Relaxed structures from a DFT study of SiH2Cl2 adsorbed on Rh(100)

They can include metastable forms and reference structures, such as a clean host or a free molecule. Learned potentials proposed many of the starting structures, and made any amorphous part.

A slab (Cl2H2Rh80Si), relaxed in rev-vdW-DF2 with the first 48 atoms held:
85
Lattice="10.7803 0 0 0 10.7803 0 0 0 27.5" pbc="T T F"
Rh 0 0 6
Rh 2.695 0 6
Rh 5.39 0 6
Rh 8.085 0 6
Rh 0 2.695 6
Rh 2.695 2.695 6
Rh 5.39 2.695 6
Rh 8.085 2.695 6
Rh 0 5.39 6
Rh 2.695 5.39 6
Rh 5.39 5.39 6
Rh 8.085 5.39 6
Rh 0 8.085 6
Rh 2.695 8.085 6
Rh 5.39 8.085 6
Rh 8.085 8.085 6
Rh 1.347 1.347 7.906
Rh 4.043 1.347 7.906
Rh 6.738 1.347 7.906
Rh 9.433 1.347 7.906
Rh 1.347 4.043 7.906
Rh 4.043 4.043 7.906
Rh 6.738 4.043 7.906
Rh 9.433 4.043 7.906
Rh 1.347 6.738 7.906
Rh 4.043 6.738 7.906
Rh 6.738 6.738 7.906
Rh 9.433 6.738 7.906
Rh 1.347 9.433 7.906
Rh 4.043 9.433 7.906
Rh 6.738 9.433 7.906
Rh 9.433 9.433 7.906
Rh 0 0 9.811
Rh 2.695 0 9.811
Rh 5.39 0 9.811
Rh 8.085 0 9.811
Rh 0 2.695 9.811
Rh 2.695 2.695 9.811
Rh 5.39 2.695 9.811
Rh 8.085 2.695 9.811
Rh 0 5.39 9.811
Rh 2.695 5.39 9.811
Rh 5.39 5.39 9.811
Rh 8.085 5.39 9.811
Rh 0 8.085 9.811
Rh 2.695 8.085 9.811
Rh 5.39 8.085 9.811
Rh 8.085 8.085 9.811
Rh 1.355 1.347 11.728
Rh 6.73 1.344 11.723
Rh 4.052 1.357 11.699
Rh 9.426 1.354 11.713
Rh 4.038 4.042 11.719
Rh 6.756 4.042 11.749
Rh 9.433 4.042 11.723
Rh 1.358 6.74 11.734
Rh 4.053 6.729 11.706
Rh 6.731 6.735 11.721
Rh 9.428 6.732 11.714
Rh 4.045 9.432 11.733
Rh 9.435 9.433 11.734
Rh 1.327 4.045 11.762
Rh 1.327 9.434 11.778
Rh 6.76 9.433 11.762
Rh 0.019 0.008 13.643
Rh 2.736 0.034 13.598
Rh 5.376 0.016 13.554
Rh 0.032 2.716 13.578
Rh 2.721 2.696 13.553
Rh 5.365 2.692 13.55
Rh 8.041 2.713 13.577
Rh 0.03 5.372 13.578
Rh 2.717 5.376 13.554
Rh 5.369 5.378 13.551
Rh 8.043 5.372 13.575
Rh 0.013 8.082 13.643
Rh 2.735 8.058 13.64
Rh 5.396 8.073 13.572
Rh 8.051 8.098 13.577
Rh 8.047 10.767 13.58
H 4.063 7.926 14.751
Si 1.41 9.435 15.021
Cl 9.384 1.407 15.185
Cl 9.381 6.69 15.185
H 1.374 9.452 16.525

A slab (Cl2H2Rh80Si), relaxed in rev-vdW-DF2 with the first 48 atoms held:
85
Lattice="10.7803 0 0 0 10.7803 0 0 0 27.5" pbc="T T F"
Rh 0 0 6
Rh 2.695 0 6
Rh 5.39 0 6
Rh 8.085 0 6
Rh 0 2.695 6
Rh 2.695 2.695 6
Rh 5.39 2.695 6
Rh 8.085 2.695 6
Rh 0 5.39 6
Rh 2.695 5.39 6
Rh 5.39 5.39 6
Rh 8.085 5.39 6
Rh 0 8.085 6
Rh 2.695 8.085 6
Rh 5.39 8.085 6
Rh 8.085 8.085 6
Rh 1.347 1.347 7.906
Rh 4.043 1.347 7.906
Rh 6.738 1.347 7.906
Rh 9.433 1.347 7.906
Rh 1.347 4.043 7.906
Rh 4.043 4.043 7.906
Rh 6.738 4.043 7.906
Rh 9.433 4.043 7.906
Rh 1.347 6.738 7.906
Rh 4.043 6.738 7.906
Rh 6.738 6.738 7.906
Rh 9.433 6.738 7.906
Rh 1.347 9.433 7.906
Rh 4.043 9.433 7.906
Rh 6.738 9.433 7.906
Rh 9.433 9.433 7.906
Rh 0 0 9.811
Rh 2.695 0 9.811
Rh 5.39 0 9.811
Rh 8.085 0 9.811
Rh 0 2.695 9.811
Rh 2.695 2.695 9.811
Rh 5.39 2.695 9.811
Rh 8.085 2.695 9.811
Rh 0 5.39 9.811
Rh 2.695 5.39 9.811
Rh 5.39 5.39 9.811
Rh 8.085 5.39 9.811
Rh 0 8.085 9.811
Rh 2.695 8.085 9.811
Rh 5.39 8.085 9.811
Rh 8.085 8.085 9.811
Rh 1.348 1.349 11.73
Rh 4.043 1.349 11.729
Rh 6.741 1.341 11.739
Rh 9.433 1.343 11.735
Rh 1.351 4.043 11.729
Rh 4.039 4.043 11.729
Rh 6.734 4.043 11.725
Rh 9.437 4.043 11.726
Rh 1.348 6.736 11.73
Rh 4.043 6.736 11.729
Rh 6.741 6.744 11.739
Rh 9.433 6.742 11.735
Rh 1.341 9.433 11.728
Rh 4.044 9.433 11.725
Rh 6.746 9.433 11.752
Rh 9.418 9.433 11.756
Rh 8.086 2.713 13.541
Rh 8.086 5.372 13.541
Rh 0.017 0.002 13.553
Rh 5.37 0.003 13.552
Rh 8.088 0.02 13.624
Rh 0 2.696 13.555
Rh 2.696 2.695 13.556
Rh 5.39 2.697 13.555
Rh 0.001 5.389 13.555
Rh 2.696 5.391 13.556
Rh 5.39 5.388 13.555
Rh 0.017 8.084 13.553
Rh 2.695 8.087 13.551
Rh 5.37 8.082 13.552
Rh 8.089 8.065 13.624
Rh 2.695 10.779 13.551
H 5.681 9.432 15.953
Cl 8.069 0.33 16.208
Cl 8.069 7.753 16.207
Si 6.954 9.432 16.73
H 6.845 9.431 18.21

A slab (Cl2H2Rh80Si), relaxed in rev-vdW-DF2 with the first 48 atoms held:
85
Lattice="10.7803 0 0 0 10.7803 0 0 0 27.5" pbc="T T F"
Rh 0 0 6
Rh 2.695 0 6
Rh 5.39 0 6
Rh 8.085 0 6
Rh 0 2.695 6
Rh 2.695 2.695 6
Rh 5.39 2.695 6
Rh 8.085 2.695 6
Rh 0 5.39 6
Rh 2.695 5.39 6
Rh 5.39 5.39 6
Rh 8.085 5.39 6
Rh 0 8.085 6
Rh 2.695 8.085 6
Rh 5.39 8.085 6
Rh 8.085 8.085 6
Rh 1.347 1.347 7.906
Rh 4.043 1.347 7.906
Rh 6.738 1.347 7.906
Rh 9.433 1.347 7.906
Rh 1.347 4.043 7.906
Rh 4.043 4.043 7.906
Rh 6.738 4.043 7.906
Rh 9.433 4.043 7.906
Rh 1.347 6.738 7.906
Rh 4.043 6.738 7.906
Rh 6.738 6.738 7.906
Rh 9.433 6.738 7.906
Rh 1.347 9.433 7.906
Rh 4.043 9.433 7.906
Rh 6.738 9.433 7.906
Rh 9.433 9.433 7.906
Rh 0 0 9.811
Rh 2.695 0 9.811
Rh 5.39 0 9.811
Rh 8.085 0 9.811
Rh 0 2.695 9.811
Rh 2.695 2.695 9.811
Rh 5.39 2.695 9.811
Rh 8.085 2.695 9.811
Rh 0 5.39 9.811
Rh 2.695 5.39 9.811
Rh 5.39 5.39 9.811
Rh 8.085 5.39 9.811
Rh 0 8.085 9.811
Rh 2.695 8.085 9.811
Rh 5.39 8.085 9.811
Rh 8.085 8.085 9.811
Rh 1.361 1.343 11.744
Rh 6.734 1.323 11.732
Rh 9.431 1.35 11.722
Rh 4.03 1.357 11.733
Rh 1.346 4.043 11.739
Rh 4.038 4.046 11.746
Rh 6.741 4.043 11.735
Rh 9.426 4.043 11.726
Rh 1.364 6.743 11.745
Rh 4.037 6.726 11.741
Rh 9.433 6.735 11.719
Rh 6.732 6.756 11.737
Rh 1.339 9.433 11.719
Rh 4.045 9.429 11.734
Rh 6.743 9.431 11.728
Rh 9.429 9.432 11.716
Rh 10.759 2.693 13.546
Rh 10.762 5.393 13.545
Rh 2.65 0.012 13.578
Rh 5.429 0.024 13.579
Rh 8.105 0 13.552
Rh 2.679 2.654 13.616
Rh 5.4 2.668 13.588
Rh 8.088 2.688 13.554
Rh 2.671 5.432 13.616
Rh 8.105 5.388 13.554
Rh 2.649 8.077 13.581
Rh 5.436 8.069 13.608
Rh 8.117 8.087 13.552
Rh 10.761 8.086 13.551
Rh 10.758 10.779 13.552
Rh 5.41 5.385 13.666
H 5.648 6.703 14.75
Cl 4.012 9.488 15.179
Si 4.86 3.978 15.368
Cl 2.62 4.053 15.744
H 5.242 3.953 16.817

A slab (Cl2H2Rh80Si), relaxed in rev-vdW-DF2 with the first 48 atoms held:
85
Lattice="10.7803 0 0 0 10.7803 0 0 0 27.5" pbc="T T F"
Rh 0 0 6
Rh 2.695 0 6
Rh 5.39 0 6
Rh 8.085 0 6
Rh 0 2.695 6
Rh 2.695 2.695 6
Rh 5.39 2.695 6
Rh 8.085 2.695 6
Rh 0 5.39 6
Rh 2.695 5.39 6
Rh 5.39 5.39 6
Rh 8.085 5.39 6
Rh 0 8.085 6
Rh 2.695 8.085 6
Rh 5.39 8.085 6
Rh 8.085 8.085 6
Rh 1.347 1.347 7.906
Rh 4.043 1.347 7.906
Rh 6.738 1.347 7.906
Rh 9.433 1.347 7.906
Rh 1.347 4.043 7.906
Rh 4.043 4.043 7.906
Rh 6.738 4.043 7.906
Rh 9.433 4.043 7.906
Rh 1.347 6.738 7.906
Rh 4.043 6.738 7.906
Rh 6.738 6.738 7.906
Rh 9.433 6.738 7.906
Rh 1.347 9.433 7.906
Rh 4.043 9.433 7.906
Rh 6.738 9.433 7.906
Rh 9.433 9.433 7.906
Rh 0 0 9.811
Rh 2.695 0 9.811
Rh 5.39 0 9.811
Rh 8.085 0 9.811
Rh 0 2.695 9.811
Rh 2.695 2.695 9.811
Rh 5.39 2.695 9.811
Rh 8.085 2.695 9.811
Rh 0 5.39 9.811
Rh 2.695 5.39 9.811
Rh 5.39 5.39 9.811
Rh 8.085 5.39 9.811
Rh 0 8.085 9.811
Rh 2.695 8.085 9.811
Rh 5.39 8.085 9.811
Rh 8.085 8.085 9.811
Rh 4.041 1.345 11.722
Rh 9.421 1.338 11.733
Rh 1.344 1.372 11.731
Rh 6.751 1.351 11.744
Rh 1.352 4.044 11.729
Rh 4.039 4.044 11.717
Rh 6.729 4.041 11.719
Rh 9.435 4.047 11.734
Rh 1.341 6.719 11.737
Rh 4.043 6.74 11.719
Rh 6.755 6.732 11.746
Rh 9.427 6.748 11.741
Rh 1.352 9.432 11.733
Rh 4.036 9.432 11.726
Rh 6.736 9.432 11.739
Rh 9.428 9.429 11.746
Rh 5.369 0.001 13.546
Rh 5.372 8.082 13.545
Rh 0.01 0.026 13.586
Rh 2.698 0.006 13.555
Rh 8.07 0.039 13.616
Rh 0.039 2.67 13.579
Rh 2.715 2.695 13.552
Rh 5.367 2.696 13.552
Rh 8.038 2.68 13.579
Rh 0.045 5.407 13.608
Rh 2.727 5.388 13.552
Rh 5.371 5.389 13.551
Rh 8.04 5.397 13.581
Rh 8.061 8.041 13.616
Rh 2.715 8.086 13.554
Rh 0.02 8.09 13.667
H 0.24 6.772 14.754
Cl 9.39 3.982 15.18
Si 10.267 9.497 15.371
Cl 8.024 9.414 15.742
H 10.647 9.525 16.821

A slab (Cl2H2Rh80Si), relaxed in rev-vdW-DF2 with the first 48 atoms held:
85
Lattice="10.7803 0 0 0 10.7803 0 0 0 27.5" pbc="T T F"
Rh 0 0 6
Rh 2.695 0 6
Rh 5.39 0 6
Rh 8.085 0 6
Rh 0 2.695 6
Rh 2.695 2.695 6
Rh 5.39 2.695 6
Rh 8.085 2.695 6
Rh 0 5.39 6
Rh 2.695 5.39 6
Rh 5.39 5.39 6
Rh 8.085 5.39 6
Rh 0 8.085 6
Rh 2.695 8.085 6
Rh 5.39 8.085 6
Rh 8.085 8.085 6
Rh 1.347 1.347 7.906
Rh 4.043 1.347 7.906
Rh 6.738 1.347 7.906
Rh 9.433 1.347 7.906
Rh 1.347 4.043 7.906
Rh 4.043 4.043 7.906
Rh 6.738 4.043 7.906
Rh 9.433 4.043 7.906
Rh 1.347 6.738 7.906
Rh 4.043 6.738 7.906
Rh 6.738 6.738 7.906
Rh 9.433 6.738 7.906
Rh 1.347 9.433 7.906
Rh 4.043 9.433 7.906
Rh 6.738 9.433 7.906
Rh 9.433 9.433 7.906
Rh 0 0 9.811
Rh 2.695 0 9.811
Rh 5.39 0 9.811
Rh 8.085 0 9.811
Rh 0 2.695 9.811
Rh 2.695 2.695 9.811
Rh 5.39 2.695 9.811
Rh 8.085 2.695 9.811
Rh 0 5.39 9.811
Rh 2.695 5.39 9.811
Rh 5.39 5.39 9.811
Rh 8.085 5.39 9.811
Rh 0 8.085 9.811
Rh 2.695 8.085 9.811
Rh 5.39 8.085 9.811
Rh 8.085 8.085 9.811
Rh 1.351 1.348 11.734
Rh 4.036 1.348 11.726
Rh 6.736 1.349 11.739
Rh 9.428 1.346 11.746
Rh 4.042 4.041 11.722
Rh 6.752 4.048 11.745
Rh 9.421 4.035 11.733
Rh 1.344 4.068 11.732
Rh 1.353 6.74 11.728
Rh 4.039 6.74 11.716
Rh 6.729 6.738 11.719
Rh 9.435 6.743 11.734
Rh 1.341 9.415 11.737
Rh 4.043 9.437 11.719
Rh 6.755 9.429 11.745
Rh 9.427 9.445 11.741
Rh 5.369 2.698 13.546
Rh 5.372 10.779 13.545
Rh 2.715 0.003 13.554
Rh 0.01 2.723 13.587
Rh 2.698 2.703 13.554
Rh 8.07 2.738 13.616
Rh 0.039 5.367 13.579
Rh 2.715 5.391 13.552
Rh 5.368 5.393 13.552
Rh 8.04 5.38 13.578
Rh 0.046 8.103 13.609
Rh 2.727 8.084 13.552
Rh 5.37 8.086 13.551
Rh 8.039 8.095 13.581
Rh 8.061 10.74 13.615
Rh 0.02 0.007 13.665
H 0.251 9.469 14.752
Cl 9.401 6.683 15.18
Si 10.258 1.412 15.369
Cl 8.018 1.34 15.744
H 10.643 1.434 16.818
